DFT results

When NbS6V (P-1) is calculated with r2SCAN+rVV10, the calculated density is 3.79 g/cm3, the energy above the convex hull of competing phases is 50 meV/atom and the E_coh per atom is 4.62 eV/atom.
When CaMoN2 (P63/mmc) is calculated with r2SCAN meta-GGA, the static dielectric constant is 17.
We ran r2SCAN meta-GGA on H2K5PdSb (P4/mmm) and found that its theoretical band-gap energy is 0.4 eV.
We ran r2SCAN+D4 on CuI6LiZr (P3) and found that its conduction-band effective mass is 2.29 mₑ.